Calculations on Ag5Au7 (C2/m, no. 12) with DFT (r2SCAN) yield a mean imaginary part of the interband dielectric function from 800 to 2500 nm of 22. Calculations on BiGe3La2Pd4 (P-4m2, no. 115) with DFT (r2SCAN) yield a size of the Bi NMR quadrupolar coupling CQ of 445 MHz and a Bi NQR frequency ν_NQR (highest line) of 74.2 MHz.